Calculated properties

[rev-vdW-DF2] Ir_3 supported on α-cristobalite SiO₂(101) with Si-CH₃ groups at a coverage of 4.9 nm⁻², without surface reaction (remark: the same calculation in r2SCAN+rVV10 missed its lab check; rests on an intact structure that is metastable against reacting with the surface): energy of the heaped or upright form less the flat-lying form = -0.28 eV
[r2SCAN+rVV10] Bi6 cluster adsorbed on the bare (100) surface of distorted cubic TaN, without surface reaction (remark: this method missed its lab check; a larger cell may hold a lower, longer shape; the slab's magnetism may be an artefact; a soft, vacancy-free slab, unlike the real crystal): energy of the heaped or upright form less the flat-lying form = 0.95 eV